First-principles data

We ran PBEsol on P solute at the Σ5(310)[001] STGB in fcc Cu (Γ = 1/0.81 atoms/nm²) (remark: the same calculation in r2SCAN missed its lab check) and found that its segregation energy from a substitutional site in bulk Cu (negative if bound) (most stable site) is -0.71 eV.
When Ru at the coincidence interface of Cu(111) with Ti-terminated TiN(111) (substituting for Cu 1.1 Å from the interface plane, one solute atom per 0.66 nm², matched at 4:3 surface cells, rotated by 30°, TiN strained by -2.4% and -2.4%) is calculated with r2SCAN (remark: not checked against measurements; an idealized interface, with no sites tried inside the TiN), the segregation energy from a substitutional site in bulk Cu (negative if bound) is -0.84 eV.
When interfacial S at coincident Cu(111)/3C-SiC(-1-1-1) (C-terminated) (area per solute 0.72 nm², supercell with 13:9 surface cells, rotation angle 13.9°, in-plane strains in SiC of -1.4% and -1.4%) is calculated with RPBE (remark: not checked against measurements; an idealized interface, with no sites tried inside the SiC), the segregation energy from a substitutional site in bulk Cu (negative if bound) (most stable site) is -0.96 eV.